At the r2SCAN level, CsFeS2 [I-42d] shows a volumetric mass density of 3.65 g/cm^3, an energy relative to competing phases of 83 meV per atom and a cohesive energy (E_coh) of 3.83 eV per atom. Measurements on CsFeS2 (Immm) find a density of 3.64 g/cm³ (X-ray density, X-ray diffraction).